Simulation summary

AuPt5Mg6 (P2/m, no. 10), Sn(Mg) defect (next to 2 Au, 4 Mg and 6 Pt), 1-in-12 replacement by r²SCAN → lattice constant a 4.680 Å, lattice constant b 5.958 Å, lattice constant c 6.942 Å, mean distance from the doped site to its 12 nearest neighbours 2.862 Å, change in volume per atom 1.535 %
GaIn7As8 (P2, no. 3) by GGA-PBEsol → lattice constant a 8.515 Å, lattice constant b 6.054 Å, lattice constant c 9.529 Å